DFT results

Task: estimate the r2SCAN+rVV10 result for W(NtBu)2(NMe2)2 adsorbed on TiN(111), with a full layer of O in the places of the next N, and H on one O in three (coverage 0.62 per nm², intact) (remark: an idealized termination; at best metastable, as a reacted form is lower in r2SCAN+rVV10).
Answer: adsorbate charge state from Bader charge analysis (net charge, electron gain negative) 0.10 e and Δφ upon adsorption -0.54 eV

Q: What does r2SCAN+rVV10 give for SiH(NMe2)3 adsorbed on Si(111), with one CH3 on each top Si atom (adsorbed without dissociation, 0.87/nm²)?
A: The adsorbate charge state from Bader charge analysis (net charge, electron gain negative) is 0.00 e and the adsorbate-induced shift of the vacuum level is -0.22 eV.

Task: estimate the rev-vdW-DF2 result for Me-amd adsorbed on Ni-terminated δ-Ni2Si(100) (axes b < a < c) (Me-amd: N,N'-dimethylacetamidinate).
Answer: sum of net atomic Bader charges over the adsorbate -0.64 e, change in work function due to adsorption of one adsorbate per 1.05 nm² -1.21 eV and highest adsorbate normal-mode frequency (harmonic approximation) 3071 cm-1

Q: What does rev-vdW-DF2 give for Ru(0001) with adsorbed CHCH(O)CHC?
A: The sum of net atomic Bader charges over the adsorbate is -1.33 e, the change in work function due to adsorption of one adsorbate per 1.02 nm² is -0.43 eV and the highest adsorbate normal-mode frequency (harmonic approximation) is 3051 cm-1.

Q: What does rev-vdW-DF2 give for Mo(110) with adsorbed CH₃CC?
A: The sum of net atomic Bader charges over the adsorbate is -1.27 e, the change in work function due to adsorption of one adsorbate per 1.12 nm² is -0.24 eV and the highest adsorbate normal-mode frequency (harmonic approximation) is 2991 cm-1.

Task: estimate the r2SCAN+rVV10 result for SiMe3Cl adsorbed on bare α-MoO3(010) (adsorbed without dissociation, 0.77/nm²) (remark: at best metastable, as a reacted form is lower in r2SCAN+rVV10).
Answer: adsorbate charge state from Bader charge analysis (net charge, electron gain negative) 0.04 e and adsorbate-induced shift of the vacuum level -0.47 eV

Task: estimate the r2SCAN+rVV10 result for atomic F adsorbed on Ge(100)-(2×1), with one OH and one H on each dimer, and every OH on the same side of the row (coverage 0.78 per nm²) (remark: a bond of the surface opens).
Answer: adsorbate charge state from Bader charge analysis (net charge, electron gain negative) -0.77 e, adsorbate-induced shift of the vacuum level 0.23 eV and size of the Hirshfeld-partitioned spin moment on the adsorbed species 0.01 Bohr magnetons

Q: What does r2SCAN+rVV10 give for HCl adsorbed on α-cristobalite SiO2(101) with 4.9 NH2 per nm² (coverage 0.61 per nm², intact) (remark: the surface is metastable, as it has a lower form; at best metastable, as a reacted form is lower in r2SCAN+rVV10)?
A: The adsorbate charge state from Bader charge analysis (net charge, electron gain negative) is -0.03 e and the adsorbate-induced shift of the vacuum level is 0.28 eV.

Q: What does r2SCAN+rVV10 give for HCHO/fluorinated α-Al₂O₃(0001) (15.3 bridging F nm⁻²) (adsorbed without dissociation, 0.73/nm²)?
A: The adsorbate charge state from Bader charge analysis (net charge, electron gain negative) is 0.01 e and the adsorbate-induced shift of the vacuum level is -0.27 eV.

Q: What does rev-vdW-DF2 give for Ni(iPr-dad) adsorbed on Si-terminated NiSi2(111) (iPr-dad: 1,4-diisopropyl-1,4-diazabutadiene)?
A: The sum of net atomic Bader charges over the adsorbate is -1.16 e, the change in work function due to adsorption of one adsorbate per 1.54 nm² is -0.82 eV and the highest adsorbate normal-mode frequency (harmonic approximation) is 3070 cm-1.

Q: What does r2SCAN+rVV10 give for SiMe3(OH) adsorbed on hydroxylated anatase TiO2(001), with 4.7 terminal OH per nm² (adsorbed without dissociation, 0.78/nm²) (remark: the real surface's reconstruction is left out)?
A: The adsorbate charge state from Bader charge analysis (net charge, electron gain negative) is 0.04 e and the adsorbate-induced shift of the vacuum level is -0.22 eV.

Q: What does rev-vdW-DF2 give for CH₂CHC adsorbed on the Al-terminated θ-CuAl₂(001) surface?
A: The sum of net atomic Bader charges over the adsorbate is -2.35 e, the change in work function due to adsorption of one adsorbate per 1.46 nm² is -0.06 eV and the highest adsorbate normal-mode frequency (harmonic approximation) is 3015 cm-1.